monoclinic Te2 Zr1 (space group C2/m)
functional: optB88-vdW
near-Fermi-level density of states (DOS, window half-width ≈ 0.4 eV): 0.374 states/eV per atom

orthorhombic Ba1 Cu3 O4 (space group Cmmm), Bi replacing Cu (site 1 of 2), dopant: Bi, 16.7%
functional: SOGGA
near-Fermi-level density of states (DOS, window half-width ≈ 0.4 eV): 0.308 states/eV per atom
degree of spin polarisation around E_F: -15.40 %
net magnetic moment of the simulation cell (spin only): 1.732 μB
maximum site-projected spin moment: 0.323 μB